Computed values

Q: What does GGA-PBEsol give for Hf3Zr2CrN6 [P2/m] (+1% uniaxial strain along [100])?
A: The average DOS within approximately ±0.4 eV of the Fermi level is 0.480 states/eV per atom, the maximum local spin moment is 0.001 μ_B, the energy difference ΔE with respect to the unstrained lattice is 1.270 meV/atom and the axial stress under uniaxial loading (tensile positive) is 5.042 GPa.

Q: What does HSE give for CoAg2Sb8 [P-1]?
A: The average DOS within approximately ±0.4 eV of the Fermi level is 0.377 states/eV per atom.

Q: What does HSE give for Al9Y3N2 [P-3m1] (on the lattice of Al9In3N2)?
A: The average DOS within approximately ±0.4 eV of the Fermi level is 0.352 states/eV per atom.

Q: What does SOGGA give for Nb5Si3 [I4/mcm]?
A: The average DOS within approximately ±0.4 eV of the Fermi level is 0.432 states/eV per atom.

Task: estimate the MS1 result for FePb4 [P4/mcc] (lattice fixed to that of FeSn4).
Answer: average DOS within approximately ±0.4 eV of the Fermi level 0.407 states/eV per atom, DOS spin polarization near EF -6.33 % and maximum local spin moment 2.453 μ_B

Task: estimate the LAK result for indium antimonide [Cmcm] (biaxial ε∥ = +2%, (100) plane).
Answer: average DOS within approximately ±0.4 eV of the Fermi level 0.372 states/eV per atom

Task: estimate the r²SCAN result for FeCo4Pt6Ni [Pmm2].
Answer: average DOS within approximately ±0.4 eV of the Fermi level 0.813 states/eV per atom, DOS spin polarization near EF -60.03 % and maximum local spin moment 3.250 μ_B

Q: What does r²SCAN give for Zr4GaB [P4/mcc] (external pressure of 10 GPa)?
A: The average DOS within approximately ±0.4 eV of the Fermi level is 0.888 states/eV per atom.

Q: What does GGA-PBEsol give for Mn14CrCo [P4/mmm]?
A: The average DOS within approximately ±0.4 eV of the Fermi level is 1.436 states/eV per atom.

Task: estimate the r2SCAN+rVV10 result for Ba3MnSb2O6 [P-3m1] (external pressure of 6 GPa).
Answer: average DOS within approximately ±0.4 eV of the Fermi level 0.163 states/eV per atom, DOS spin polarization near EF 28.36 % and maximum local spin moment 4.293 μ_B

Task: estimate the GGA-PBEsol result for Hf2CrSi2 [C2/m] (no spin).
Answer: average DOS within approximately ±0.4 eV of the Fermi level 0.741 states/eV per atom and energy difference ΔE relative to the ferromagnetically initialised solution 30.30 meV per Cr atom

Task: estimate the LDA result for Nb2Ta2S7Te [Pm] (lattice fixed to that of Nb2Re2S7Te).
Answer: average DOS within approximately ±0.4 eV of the Fermi level 0.640 states/eV per atom

Task: estimate the HSE result for Ni4AgPdSn8 [C2/m] (biaxial ε∥ = -2%, (001) plane).
Answer: average DOS within approximately ±0.4 eV of the Fermi level 0.267 states/eV per atom, energy difference ΔE with respect to the unstrained lattice 8.923 meV/atom and avg. in-plane stress (+ = tension) -3.653 GPa

Q: What does HSE give for Zr3Te [I-4]?
A: The average DOS within approximately ±0.4 eV of the Fermi level is 0.564 states/eV per atom.

Task: estimate the r²SCAN result for Pt5Al3 [Pbam].
Answer: average DOS within approximately ±0.4 eV of the Fermi level 0.272 states/eV per atom, Hill shear modulus 73.02 GPa, aggregate Young's modulus Y (VRH) 197.3 GPa, Poisson's ratio (Voigt–Reuss–Hill average) 0.351, vL (polycrystal) 4.591 km/s and vt (polycrystal) 2.199 km/s

Q: What does r²SCAN give for Ta4ReTe10 [Cm] (biaxial ε∥ = -2%, (001) plane)?
A: The average DOS within approximately ±0.4 eV of the Fermi level is 0.463 states/eV per atom.

Q: What does OFR2 give for Pb7Si2C3 [Cm]?
A: The average DOS within approximately ±0.4 eV of the Fermi level is 0.302 states/eV per atom.

Task: estimate the r²SCAN result for Zr2MnIr2CuAl2 [Fmm2] (biaxial ε∥ = +0.75%, (100) plane).
Answer: average DOS within approximately ±0.4 eV of the Fermi level 0.404 states/eV per atom, energy difference ΔE with respect to the unstrained lattice 1.658 meV/atom and avg. in-plane stress (+ = tension) 2.378 GPa

Task: estimate the GGA-PBEsol result for Ti3MoIr2 [P-3m1].
Answer: average DOS within approximately ±0.4 eV of the Fermi level 0.355 states/eV per atom

Task: estimate the LDA result for ZrNiGe [Pnma] (uniaxial [100] strain of +3%).
Answer: average DOS within approximately ±0.4 eV of the Fermi level 0.478 states/eV per atom

Task: estimate the r²SCAN result for Cr3Pt13 [Amm2] (lattice fixed to that of Cr3Ir13).
Answer: average DOS within approximately ±0.4 eV of the Fermi level 0.966 states/eV per atom, DOS spin polarization near EF 44.62 % and maximum local spin moment 2.947 μ_B

Task: estimate the revTPSS result for Ru5Ni2Si2Ge2 [P3m1].
Answer: average DOS within approximately ±0.4 eV of the Fermi level 0.771 states/eV per atom

Task: estimate the r²SCAN result for pyrochlore bismuth iridate (biaxial ε∥ = +1.5%, (111) plane).
Answer: average DOS within approximately ±0.4 eV of the Fermi level 0.342 states/eV per atom, energy difference ΔE with respect to the unstrained lattice 5.541 meV/atom and avg. in-plane stress (+ = tension) 4.924 GPa

Task: estimate the r²SCAN result for TiFePb [Cmcm].
Answer: average DOS within approximately ±0.4 eV of the Fermi level 0.827 states/eV per atom and maximum local spin moment 2.408 μ_B

Task: estimate the GGA-PBEsol result for V6NiP [P3].
Answer: average DOS within approximately ±0.4 eV of the Fermi level 1.103 states/eV per atom, Hill shear modulus 107.8 GPa, aggregate Young's modulus Y (VRH) 277.9 GPa, max. Γ phonon freq. (computed cell) 346.0 1/cm, energy relative to the Pm-3 ordering -27.98 meV/atom and Poisson's ratio (Voigt–Reuss–Hill average) 0.290

Q: What does GGA-PBEsol give for Ta2RhAuCo2Cd2 [P-4m2]?
A: The average DOS within approximately ±0.4 eV of the Fermi level is 0.618 states/eV per atom, the DOS spin polarization near EF is 0.94 % and the maximum local spin moment is 1.044 μ_B.

Q: What does HSE give for CuGa2Te4 [Fmm2]?
A: The average DOS within approximately ±0.4 eV of the Fermi level is 0.385 states/eV per atom.

Q: What does LDA give for Mn2Ir5Rh5 [Pmmm]?
A: The average DOS within approximately ±0.4 eV of the Fermi level is 1.074 states/eV per atom, the DOS spin polarization near EF is 18.66 % and the maximum local spin moment is 2.281 μ_B.

Q: What does LDA give for ordered In0.625Ga0.375P [C2/m]?
A: The average DOS within approximately ±0.4 eV of the Fermi level is 0.462 states/eV per atom.

Q: What does LDA give for Zn6Se5Te [P-3m1]?
A: The average DOS within approximately ±0.4 eV of the Fermi level is 0.238 states/eV per atom.

Q: What does GGA-PBEsol give for Ni3Se4 [Fd-3m] (+0.5% biaxial strain in the (001) plane)?
A: The average DOS within approximately ±0.4 eV of the Fermi level is 0.632 states/eV per atom, the energy difference ΔE with respect to the unstrained lattice is 0.437 meV/atom and the avg. in-plane stress (+ = tension) is 0.781 GPa.

Task: estimate the PBEsol+SOC result for HfNi6Ge6 [P6/mmm].
Answer: average DOS within approximately ±0.4 eV of the Fermi level 0.580 states/eV per atom